Computed values

formula & case & theory & remark & result \\
\hline
the gas-phase dissociation CF3CH2 → CH2=CF2 + F & parent molecule: 2,2,2-trifluoroethyl radical & r2SCAN-D4//ωB97X-D3(BJ) & not checked against measurements & BDE at 0 K 2.86 eV \\
monoclinic hafnium oxide & H_{i}–V_{O}, charge +1, at a 3-fold site of O, C1 symmetry, local vibrational mode: the highest of 2 & HSE06 at r2SCAN's lattice & the H fills the vacancy & harmonic vibrational frequency 1348 cm-1 \\
amorphous SiO_x (x = 1.5) in a supercell of composition Si44O66 & reaction Si-Si + H2O → Si-OH + H-Si of one molecule with one Si-Si bond, at one 2.31 Å bond picked as typical, with the attacked Si bonded to 1 O and 3 Si, and the leaving Si to 3 O and 1 Si at angles of 105°, 111° and 116° to the bond, at the transition state & r2SCAN+rVV10 & the glass is a bond-switching model; other bonds change too & partial-Hessian imaginary frequency (remaining host atoms fixed) 1167 cm-1; distance d between the Si at the site of attack and the leaving Si 2.65 Å; Si(attacked)–O(molecule) distance 1.90 Å; separation between the incoming molecule's O and the transferred H 1.32 Å; distance between the leaving-group silicon and the transferring hydrogen 1.74 Å \\
the reaction IrH(PF3)3* → IrH(PF3)2* + PF3* on Al/Ir-terminated IrAl(110) & - & RPBE//rev-vdW-DF2 & this method puts whole depositions too far uphill & ΔE_rxn (species adsorbed separately) -1.17 eV \\
4H-silicon carbide & P_{Si}–C_{Si}, 4H polytype, charge +1, on the Si site with 4 C at 1.88 to 1.89 Å, atom: P with 4 C at 1.81 to 1.87 Å, part of the defect & PBEsol ΔSCF on r2SCAN geometries & such values missed their lab check, which had only other elements & P 2p core-level binding energy shift relative to substitutional P on the Si site in charge state +1 -0.02 eV \\
gas-phase reaction SiMe3(OMe) + NH3 → SiMe3(NH2) + MeOH & - & transition-state theory on ωB97M-V//PBE0-D3(BJ) & not checked against measurements; the barrier from the reactants' complex may be much higher & log10 k_eff (s⁻¹) per molecule at 100 Pa co-reactant pressure and 200 °C -14.0; log10 k_eff (s⁻¹) per molecule at 100 Pa co-reactant pressure and 300 °C -11.2; log10 k_eff (s⁻¹) per molecule at 100 Pa co-reactant pressure and 400 °C -9.1 \\
clean Ge(001)-(2×1) & reaction Ge2H6(g) → Ge2H5* + H* (dissociative adsorption) at the two atoms of one dimer (bare Ge and bare Ge), 2.56 nm² slab cell & rev-vdW-DF2//r2SCAN+rVV10 & r2SCAN+rVV10 missed its lab check on barriers & activation barrier relative to the adsorbed state 0.62 eV; TS energy vs. separated reactants 0.11 eV; ΔE‡_rev 1.70 eV; overall barrier height, largest energy difference between any state and a later, higher one 0.62 eV \\
low-density amorphous structure of InGaZnO4 at 5.53 grams per cubic centimetre & O atom (bonded to 1 In, 1 Ga and 1 Zn; 2.75 Å from the defect) at an O vacancy holding two H (charge 0; as two H on metals; the missing O was bonded to 1 Ga and 2 Zn; nearest metals Zn at 1.7 Å, Ga at 2.2 Å, Zn at 2.6 Å, Zn at 3.3 Å and Ga at 3.7 Å) & LAK on r2SCAN geometries & such values missed their lab check; a learned potential made the glass; includes a lasting rearrangement of the glass & ¹⁷O quadrupole coupling C_Q (eQV_zz/h) 3.70 MHz \\
gaseous As(OiPr)3 & - & PBE0-D3(BJ) & - & shortest As-O bond length (center to ligand) 1.754 Å; maximum centre–ligand As–O bond distance 1.791 Å; IAO atomic charge at the As centre 1.23 e; q(As) of the central atom from Bader analysis 1.80 e \\
freestanding rutile-type TiO2 (P42/mnm) nanosheet with (001) faces and a thickness of 10 cation layers & 2 by 2 cell, top and bottom faces each with 4 × (O removed, NH put in its place) per 84 Å² cell & one-shot HSE06 on r2SCAN+rVV10 orbitals and geometries & not checked against measurements; sensitive to the arrangement of H; the k-mesh can miss a band edge & E_vac − E_VBM averaged over both surfaces 6.11 eV \\
initially bare Si0.5Ge0.5(100), with buckled dimers (p(2×2)), after adsorbing 9.8 Br per nm² & reaction 1/2 Br2(g) → Br(surface), lateral cell area of 1.23 nm² & rev-vdW-DF2//r2SCAN+rVV10 & r2SCAN+rVV10 missed its lab check on metals; a rebuilt layer, which a real surface needn't reach; one random arrangement of the alloy & mean energy change of the reaction on going from zero to this coverage -1.56 eV; mean reaction energy between 8.2 nm⁻² and this coverage -0.88 eV \\
polar o-Hf0.5Zr0.5O2 with 6.25% of the cations replaced by Si & Hf15Zr15Si2O64 SQS supercell, one configuration, matched to the polar phase's (111) plane at -1% biaxial strain, own lowest-energy orientation & r2SCAN+rVV10 & - & ECN of O 3.1; average bond distance of O to its bonded neighbors 2.081 Å \\
the gas-phase dissociative ionization e⁻ + TiF(OH)2 → TiF(OH) + OH⁺ + 2 e⁻ & - & B2GP-PLYP-D3(BJ)//ωB97X-D3(BJ) & not checked against measurements & 0 K thermochemical limit for the reaction 18.06 eV \\
wurtzite GaN co-doped with Sr (8.33% of cation sites) and Sn (8.33% of cation sites) & stress-free, one Ga40Sr4Sn4N48 SQS, most favourable unconstrained ferroelectric reversal path identified in a cell of 48 f.u. & DFT (PBEsol) & not checked against measurements & ferroelectric switching barrier 87.2 meV per formula unit \\
pristine monoclinic ZrO2(-111) & C atom (bonded to H, N and C; one of 2 alike) of intact adsorbed pyridine, coverage 0.75 × 10¹⁴ cm⁻² & r2SCAN ΔSCF on r2SCAN+rVV10 geometries & not checked against measurements & core-level C 1s binding-energy shift (relative to C bonded to H, N and C in gaseous pyridine) -0.01 eV; initial-state part of the C 1s shift (relative to C bonded to H, N and C in gaseous pyridine) 1.31 eV; final-state (screening) part of the C 1s shift (relative to C bonded to H, N and C in gaseous pyridine) -1.32 eV \\
clean TiN(100) versus amorphous SiO2 with a surface OH density of 4.1 per nm² & initial uptake of tricarbonyl(trimethylenemethane)ruthenium after the inhibitor pyridine (100 Pa; a layer with a one-molecule gap in each cell wherever it stays), precursor gas at 10 Pa & transition-state theory on r2SCAN+rVV10 (no better than guessing on published processes) & this method missed its lab check on sticking probabilities; first steps on ideal surfaces, not a film's selectivity; one patch of a glass that a learned potential made; the reference surface relaxed to a lower form; the slab has a lower form; this approach missed its lab check on selectivity; uptake on TiN(100) may be too low & log10(rate on TiN(100) / rate on SiO2) at 150 °C -15.7 \\